{"formula": "BN", "sg": "F-43m", "case": "substitutional copper on the boron site, net spin 3 μB at charge +1 and 2 μB at charge 0", "xc": "HISS + one-dimensional multiphonon theory with HSE06 coupling", "remark": "such values missed their lab check badly, and real capture can be far faster", "direct multiphonon capture cross-section at 300 K (hole capture at charge 0) [cm²]": 3e-16}
{"formula": "SiH3(ads) on bare monoclinic-phase HfO2(-111)", "case": "coverage 0.76 per nm², intact", "xc": "RPBE-D3//r²SCAN+rVV10", "remark": "not checked against measurements", "adsorption energy (negative if bound) [eV]": -1.16}